Simulation summary

Within DFT-PBE, Li2VSb (I4/mmm, tetragonal) is found to have a mass per unit volume of 4.53 g cm⁻³, an energy relative to competing phases of 480 meV atom⁻¹, a crystal binding energy relative to isolated atoms of 2.84 eV per atom and a D(EF) of 0.34 per eV per atom. tungsten silicide (Cmcm, orthorhombic) was studied in DFT-PBE, where its mass per unit volume equals 8.82 g cm⁻³, its energy relative to competing phases equals 410 meV atom⁻¹, its crystal binding energy relative to isolated atoms equals 5.77 eV per atom and its D(EF) equals 0.36 per eV per atom. As measured, WSi2 (C11b, I4/mmm) has a density of 9870 kg/m³. Within DFT (r2SCAN), KNaO (C2/m, monoclinic) is found to have a mass per unit volume of 2.45 g cm⁻³, an energy relative to competing phases of 58 meV atom⁻¹ and a crystal binding energy relative to isolated atoms of 2.79 eV per atom. Mn4VS8 (F-43m) was studied in DFT (r2SCAN), where its mass per unit volume equals 3.55 g cm⁻³, its energy relative to competing phases equals 75 meV atom⁻¹, its crystal binding energy relative to isolated atoms equals 4.04 eV per atom and its D(EF) equals 0.45 per eV per atom.